First-principles data

crystal; space group; system; functional; remark; result
BaPt4Si4; I4/m; (100) surface, 16.9 Å film; r²SCAN; -; "mean NN distance 2.478 angstrom; height difference between the highest and lowest nuclei in the film 15.48 angstrom; separation of the closest pair of atoms 2.318 angstrom"
Pd3Se4; C2/m, #12; -; PET-OMAD-S (machine-learned potential); without LO-TO splitting; highest-frequency Γ mode without LO–TO splitting 214 cm^-1
inverse Heusler Fe2CoSi; F-43m, #216; (110) surface, d_slab = 7.8 Å; HSE; doubtful; "DOS near EF (about ±0.2 eV) 0.170 states/eV per atom; spin polarization P close to the Fermi level 78.54 %"
La2Pd2Au3; C2/m, #12; -; r²SCAN; -; formation energy per atom -0.84 eV/atom
Zn7Al; Fm-3m, #225; Hg substituting for Al, sublattice concentration 1/4; EV93; -; DOS near EF (about ±0.4 eV) 0.312 states/eV per atom
ordered In0.2Al0.8As0.4Sb0.6; Cm, #8; (010) surface, d_slab = 8.5 Å; HSE; -; "mean NN distance 2.545 angstrom; height difference between the highest and lowest nuclei in the film 7.404 angstrom; separation of the closest pair of atoms 2.424 angstrom"
K2Li2RhO4; C2/m; -; MACE-MPA-0 (machine-learned potential); -; "G_Hill 32.69 GPa; modulus of elasticity (Hill average) 83.22 GPa; ν (Hill average) 0.273"
EuLaI4; C2/c; S substituting for I (site 2 of 2), 1 in 16; HSE; doubtful: it includes the strain energy of another functional's geometry; ΔE_sub -1.21 eV
In3Sn5; Pmmm, #47; neutral In vacancy (next to 4 In and 8 Sn), tin-rich, 32 atoms/cell; GGA-PBEsol; -; formation energy E_f 0.43 eV
modified-fluorite ruthenia; -; Si substituting for Ru, sublattice concentration 1/8; r²SCAN; -; ΔE_sub -2.78 eV
Ti6In2O; P-3m1, #164; (10-10) surface, d_slab = 20.3 Å; r²SCAN; -; "mean NN distance 2.285 angstrom; height difference between the highest and lowest nuclei in the film 18.93 angstrom; separation of the closest pair of atoms 2.034 angstrom"
SrCa2TeO6; R-3, #148; neutral Sr vacancy, 40-atom host supercell, chemical potentials taken from the elemental phases; r²SCAN; -; formation energy E_f 8.67 eV